YZr2Rh2 (I4/mmm) / r2SCAN meta-GGA / volume 21.9 Å³/atom